Simulation summary

Q: What does r2SCAN+rVV10 give for a neutral In vacancy in Ba2InO (Cmcm) (In-rich)?
A: The defect formation energy is 1.23 eV.

Task: estimate the r2SCAN meta-GGA result for a neutral Ca vacancy in trigonal Ca9Sn3O2 (P-3m1) (Ca-rich).
Answer: defect formation energy 1.22 eV

Task: estimate the r2SCAN meta-GGA result for a neutral Ti vacancy in Ruddlesden-Popper Ca3Ti2O7 (Ti-rich).
Answer: defect formation energy 13.98 eV

Task: estimate the r2SCANh result for a neutral Te vacancy in tetragonal Al2SiTe (I-42d) (Te-rich).
Answer: defect formation energy 4.12 eV